First-principles data

With ωB97M-V//ωB97X-D3(BJ), we obtain for the gas-phase ion-pair formation e⁻ + TiMe → Ti⁺ + CH3⁻ + e⁻ (remark: not checked against measurements; unsure, as CCSD(T) disagrees) a thermochemical threshold energy at 0 K of 8.66 eV. Calculations on the gas-phase dissociative ionization e⁻ + SnCl2(NCMe) → SnCl(NCMe)⁺ + Cl + 2 e⁻ (NCMe: acetonitrile) with CCSD(T)//ωB97X-D3(BJ) (remark: not checked against measurements) yield a thermochemical threshold energy at 0 K of 9.96 eV. With B2GP-PLYP-D3(BJ)//ωB97X-D3(BJ), we obtain for the dipolar dissociation (DD) channel e⁻ + IrHF2 → H⁻ + [IrF2]⁺ + e⁻ (gas phase) (remark: not checked against measurements) a thermochemical threshold energy at 0 K of 12.77 eV. Calculations on the gas-phase dissociative ionization e⁻ + SbH2(SiMe3) → SbH2 + SiMe3⁺ + 2 e⁻ with CCSD(T)//ωB97X-D3(BJ) (remark: not checked against measurements) yield a thermochemical threshold energy at 0 K of 8.83 eV.